First-principles data

BaPdZn2 in Cmcm, #63, (001) facet, 7.6 Å film by GGA-PBEsol => electron work function 3.52 eV
Sc6Ga2N in Fm-3m, #225, (111) facet, 10.0 Å film by SOGGA (remark: doubtful: the smearing may have much effect on the result) => electron work function 3.76 eV
V2MoMn in F-43m, #216, (110) facet, 10.4 Å film by r²SCAN => electron work function 4.70 eV
V4Fe5Al in P4/mmm, #123, (110) facet, 4.0 Å film by r²SCAN+rVV10 (remark: doubtful) => electron work function 4.45 eV
Nb2CSe2 in R-3m, #166, 2D form, 2 layers by rVV10 (remark: doubtful: the differences between the cells may be largely numerical noise or rounding) => electron work function 5.18 eV
BaHg2 in Imma, #74, (110) facet, 10.8 Å film by HSE => electron work function 2.78 eV
LaCoSb2 in P4/nmm, #129, (100) facet, 6.5 Å film by PBEsol+SOC (remark: doubtful) => electron work function 3.88 eV
Sc2RuPd in P4/mmm, #123, (110) facet, 4.6 Å film by HSE => electron work function 3.80 eV